- Cu6ZnGe (P4/mmm): r²SCAN+rVV10 crystallographic density Dx 9.01 g/cc, energy above the lowest-energy combination of other phases 7 meV per atom, cohesive energy (E_coh) 3.85 eV/atom, DOS(EF) 0.31 per eV per atom
- Ba3AlO5 (I4/mcm), (301) surface: r²SCAN specific surface energy 0.73 J/m2
- Bi12CoIn3O28 (C2): r²SCAN volume per atom 14.3 Å³/atom
- InHf4N3 (P63/mmc), (10-11) surface: DFT-LDA specific surface energy 2.21 J/m2
- MoRu7 (P-6m2), O_i: MS2 binding energy (BE) of one additional O atom -0.74 eV, volume change on inserting one O atom 10.8 Å³, change in total magnetization of the cell upon insertion of one O atom 0.00 μB
- Zr3SnO8 (P1), spin polarisation off: r²SCAN crystallographic density Dx 6.07 g/cc, cohesive energy (E_coh) 6.83 eV/atom
- Pd4Ag3 (C2/m), slab: large: r²SCAN (remark: −1.79 eV and −1.35 eV on other faces) r²SCAN ΔE_ads(S) -1.669 eV
- Ta4GaSi (P4/nbm): r²SCAN formation energy from the elements -0.46 eV/atom
- perovskite dysprosium orthogallate: the study of doping limits (r²SCAN, against HSE06's band edges) p-type doping limit relative to the valence band maximum 1.09 eV, depth of the n-type pinning level below the bottom of the conduction band 1.202 eV
- FeIn12V3O28 (Imm2): HSE computed energy gap 2.47 eV
- HfNiSi (Pnma), (013) surface, spin polarisation off: r²SCAN specific surface energy 2.33 J/m2
- Ca3LaMn2O8 (Amm2), (001) surface: r²SCAN specific surface energy 1.02 J/m2
- GdMnB4 (Pbam), (110) surface: r²SCAN workfunction 3.56 eV
- Cd2P2O7 (C2/c): r²SCAN incompressibility 105 GPa
- Mg2RhGe2 (C2/m): r²SCAN formation energy from the elements -0.43 eV/atom
- PaMnSi2 (Pnma), (010) surface: r²SCAN+rVV10 specific surface energy 1.77 J/m2